Calculated properties

Crystal, Symmetry, System, Theory, Remark, Formation energy [eV per atom], measured
MnCoGe2, P6/mmm, -, PBEsol, -, -0.23, -
SrPbHfTiO6, I-4, -, PBE, -, -2.86, -
GaBAl2As2Sb2, Cm, -, PBEsol, -, -0.04, -
CdMg3STe3, Pmm2, -, MACE-MPA-0 (machine-learned potential), -, -0.90, -
Ga5P2As3, Imm2, -, MACE-MPA-0 (machine-learned potential), -, -0.38, -
Y4P3S, Pm-3m, -, SevenNet-0 (machine-learned potential), -, -1.79, -
zinc-blende InSb, F-43m, -, PBE, doubtful: it includes the strain energy of another functional's geometry, -0.10, "formation enthalpy = -30.5 kJ/mol (cubic, 298 K)"
In4GaAs5, Imm2, -, PBEsol+D3(BJ), -, -0.17, -
Li8Ge2SO7, Pm, -, PBE, -, -1.85, -
Cd2Zn2S3Te, P3m1, -, PBEsol, -, -0.56, -
HfTiBN, R3m, -, MS2, doubtful: it includes the strain energy of another functional's geometry, -1.17, -
In6Te3Se2S, -, sheet, r²SCAN+D3(BJ), doubtful: it includes the strain energy of another functional's geometry, -0.50, -